First-principles data

Crystal & Case & Functional & Remark & Mixing energy relative to isostructural Al$_2$TeSe and Al$_2$SSe sheets [meV atom⁻¹] \\
\hline
Al6TeS2Se3 & sheet & PBEsol+D3(BJ) & doubtful: it includes the strain energy of another functional's geometry & -14.91 \\